[r²SCAN] CuHg2InTeS3 [P1]: heat of formation = -0.39 eV/atom
[HSE] hexagonal NaAgTe [No. 194]: heat of formation = -0.65 eV/atom
[MS0] monoclinic Li4Sr3SnPbN6 [No. 8] (remark: doubtful: the cell isn't fully relaxed): heat of formation = -0.38 eV/atom
[LDA] cubic AgIn2 [No. 225]: heat of formation = -0.07 eV/atom